First-principles data

| Formula | Symmetry | System | Method | Remark | Result |
|---|---|---|---|---|---|
| Ag₅Cu₃ | Amm2 | - | EAM (force field) | - | G_Hill 30.03 GPa; isotropic Young's modulus in the Voigt–Reuss–Hill (VRH) scheme 82.84 GPa; Hill-averaged Poisson ratio 0.379; longitudinal acoustic velocity (polycrystalline average) 3.969 km s⁻¹; v_t (polycrystal) 1.750 km s⁻¹; θ_D from the mean sound velocity 236.2 K |
| CoNiCu6 | P4/mmm | - | PET-OMat-S (machine-learned potential) | - | G_Hill 54.56 GPa; isotropic Young's modulus in the Voigt–Reuss–Hill (VRH) scheme 146.3 GPa; second-order elastic constant C11 252.8 GPa; second-order elastic constant C12 73.04 GPa; second-order elastic constant C13 135.5 GPa; second-order elastic constant C33 188.0 GPa |
| NiAuIn3 | P2/m | - | MACE-MPA-0 (machine-learned potential) | - | G_Hill 21.17 GPa; isotropic Young's modulus in the Voigt–Reuss–Hill (VRH) scheme 57.72 GPa; Hill-averaged Poisson ratio 0.363; longitudinal acoustic velocity (polycrystalline average) 3.208 km s⁻¹; v_t (polycrystal) 1.485 km s⁻¹; θ_D from the mean sound velocity 181.2 K |
| Y3Ni2Au3 | P-62m | - | MACE-MPA-0 (machine-learned potential) | - | G_Hill 38.56 GPa; isotropic Young's modulus in the Voigt–Reuss–Hill (VRH) scheme 101.2 GPa; second-order elastic constant C11 150.7 GPa; second-order elastic constant C12 67.88 GPa; second-order elastic constant C13 68.43 GPa; second-order elastic constant C33 109.6 GPa |
| NaCdF3 | R3c | on the lattice of NaHgF3 | PET-MAD-S 1.6 (machine-learned potential) | - | G_Hill 21.38 GPa; isotropic Young's modulus in the Voigt–Reuss–Hill (VRH) scheme 55.59 GPa; second-order elastic constant C11 79.43 GPa; second-order elastic constant C12 36.63 GPa; second-order elastic constant C13 33.16 GPa; second-order elastic constant C33 58.26 GPa |
| TaAg3Al2 | P63/mmc | - | EAM (force field) | doubtful: it relaxed to a cell whose proportions differ from the given one's by over 8% | G_Hill 21.80 GPa; isotropic Young's modulus in the Voigt–Reuss–Hill (VRH) scheme 60.53 GPa; second-order elastic constant C11 137.9 GPa; second-order elastic constant C12 83.80 GPa; second-order elastic constant C13 49.32 GPa; second-order elastic constant C33 174.0 GPa |
| AgCuAlInS4 | I-4 | - | DFT (r2SCAN) | - | G_Hill 24.42 GPa; isotropic Young's modulus in the Voigt–Reuss–Hill (VRH) scheme 66.01 GPa; second-order elastic constant C11 95.93 GPa; second-order elastic constant C12 68.01 GPa; second-order elastic constant C13 62.49 GPa |
| MgSc₂Pb₂ | P4/mbm | - | SevenNet-l3i5 (machine-learned potential) | - | G_Hill 20.28 GPa; isotropic Young's modulus in the Voigt–Reuss–Hill (VRH) scheme 54.17 GPa; second-order elastic constant C11 74.14 GPa; second-order elastic constant C12 43.04 GPa; second-order elastic constant C13 47.01 GPa; second-order elastic constant C33 70.75 GPa |
| Zr6NiIn2 | P-62m | - | SevenNet-l3i5 (machine-learned potential) | - | G_Hill 23.50 GPa; isotropic Young's modulus in the Voigt–Reuss–Hill (VRH) scheme 65.05 GPa; second-order elastic constant C11 122.4 GPa; second-order elastic constant C12 83.89 GPa; second-order elastic constant C13 79.38 GPa; second-order elastic constant C33 115.0 GPa |
| SrNb₂Se₆ | P3̄1m | - | SevenNet-l3i5+D3(BJ) (machine-learned potential) | - | G_Hill 7.91 GPa; isotropic Young's modulus in the Voigt–Reuss–Hill (VRH) scheme 22.35 GPa; second-order elastic constant C11 64.91 GPa; second-order elastic constant C12 46.55 GPa; second-order elastic constant C13 31.84 GPa; second-order elastic constant C33 46.54 GPa |
| Ir₇Sn | Fm3̄m | - | PET-OMAD-S (machine-learned potential) | - | G_Hill 183.9 GPa; isotropic Young's modulus in the Voigt–Reuss–Hill (VRH) scheme 457.1 GPa; second-order elastic constant C11 485.1 GPa; second-order elastic constant C12 202.1 GPa; second-order elastic constant C44 219.1 GPa; Hill-averaged Poisson ratio 0.243 |
| SrAg2SnS3Se | P1 | - | PET-OMat-S (machine-learned potential) | - | G_Hill 10.25 GPa; isotropic Young's modulus in the Voigt–Reuss–Hill (VRH) scheme 27.53 GPa; Hill-averaged Poisson ratio 0.343; longitudinal acoustic velocity (polycrystalline average) 2.981 km s⁻¹; v_t (polycrystal) 1.456 km s⁻¹; θ_D from the mean sound velocity 165.1 K |
| ordered Sn₀.₃Ge₀.₄Si₀.₃ | Imm2 | - | SevenNet-0 (machine-learned potential) | - | G_Hill 15.24 GPa; isotropic Young's modulus in the Voigt–Reuss–Hill (VRH) scheme 41.72 GPa; Hill-averaged Poisson ratio 0.368; Vickers hardness (empirical model) 2.302 GPa; longitudinal acoustic velocity (polycrystalline average) 3.960 km s⁻¹; v_t (polycrystal) 1.807 km s⁻¹ |
| IrMgIn3 | Pm-3m | - | PET-OMat-S (machine-learned potential) | - | G_Hill 17.60 GPa; isotropic Young's modulus in the Voigt–Reuss–Hill (VRH) scheme 47.89 GPa; second-order elastic constant C11 143.3 GPa; second-order elastic constant C12 14.20 GPa; second-order elastic constant C44 4.27 GPa; Hill-averaged Poisson ratio 0.360 |
| NaLiCa₂Br₆ | R3 | - | PET-OMat-S (machine-learned potential) | - | G_Hill 9.26 GPa; isotropic Young's modulus in the Voigt–Reuss–Hill (VRH) scheme 24.20 GPa; second-order elastic constant C11 31.84 GPa; second-order elastic constant C12 15.48 GPa; second-order elastic constant C13 14.83 GPa; second-order elastic constant C33 33.34 GPa |
| PbSn₂Se₂Te | Cmc2₁ | - | PET-OMat-S (machine-learned potential) | - | G_Hill 12.00 GPa; isotropic Young's modulus in the Voigt–Reuss–Hill (VRH) scheme 30.99 GPa; Hill-averaged Poisson ratio 0.292; longitudinal acoustic velocity (polycrystalline average) 2.533 km s⁻¹; v_t (polycrystal) 1.374 km s⁻¹; θ_D from the mean sound velocity 144.1 K |
| Ni₂Ir₄GaAl | P4/mmm | - | DFT (LDA) | doubtful | G_Hill 87.10 GPa; isotropic Young's modulus in the Voigt–Reuss–Hill (VRH) scheme 237.4 GPa; second-order elastic constant C11 477.2 GPa; second-order elastic constant C12 116.3 GPa; second-order elastic constant C13 270.9 GPa; second-order elastic constant C33 324.0 GPa |
| IrCo₂ | Fd3̄m | - | MACE-MPA-0 (machine-learned potential) | - | G_Hill 114.3 GPa; isotropic Young's modulus in the Voigt–Reuss–Hill (VRH) scheme 299.2 GPa; second-order elastic constant C11 397.9 GPa; second-order elastic constant C12 193.4 GPa; second-order elastic constant C44 123.0 GPa; Hill-averaged Poisson ratio 0.309 |
| Zr₂MnIn | P4/mmm | - | DFT (r2SCAN) | doubtful: differences from other cells or methods may come from unequal k-meshes, smearings or other settings | G_Hill 46.74 GPa; isotropic Young's modulus in the Voigt–Reuss–Hill (VRH) scheme 124.7 GPa; second-order elastic constant C44 44.21 GPa |
| Y5FeAg4 | P4/mmm | - | MACE-MPA-0 (machine-learned potential) | - | G_Hill 31.01 GPa; isotropic Young's modulus in the Voigt–Reuss–Hill (VRH) scheme 79.98 GPa; second-order elastic constant C11 102.6 GPa; second-order elastic constant C12 39.91 GPa; second-order elastic constant C13 47.19 GPa; second-order elastic constant C33 96.90 GPa |
| Y₂Mo₂C₃ | C2/m | - | PET-MAD-S 1.6 (machine-learned potential) | - | G_Hill 68.06 GPa; isotropic Young's modulus in the Voigt–Reuss–Hill (VRH) scheme 170.9 GPa; Hill-averaged Poisson ratio 0.256; longitudinal acoustic velocity (polycrystalline average) 5.696 km s⁻¹; v_t (polycrystal) 3.263 km s⁻¹; θ_D from the mean sound velocity 437.0 K |
| Rb₂Na₂Li₂SbP | Pm | - | PET-MAD-S 1.6+D3(BJ) (machine-learned potential) | - | G_Hill 8.92 GPa; isotropic Young's modulus in the Voigt–Reuss–Hill (VRH) scheme 22.74 GPa; Hill-averaged Poisson ratio 0.275; longitudinal acoustic velocity (polycrystalline average) 3.315 km s⁻¹; v_t (polycrystal) 1.848 km s⁻¹; θ_D from the mean sound velocity 196.1 K |
| Co₅CuP | P4/mmm | - | SevenNet-l3i5 (machine-learned potential) | - | G_Hill 74.92 GPa; isotropic Young's modulus in the Voigt–Reuss–Hill (VRH) scheme 193.0 GPa; second-order elastic constant C11 214.9 GPa; second-order elastic constant C12 100.8 GPa; second-order elastic constant C13 129.6 GPa; second-order elastic constant C33 221.1 GPa |
| RbLiPtF6 | P312 | - | DFT (r2SCAN) | - | G_Hill 12.15 GPa; isotropic Young's modulus in the Voigt–Reuss–Hill (VRH) scheme 31.93 GPa; second-order elastic constant C11 43.96 GPa; second-order elastic constant C12 20.05 GPa; second-order elastic constant C13 20.61 GPa |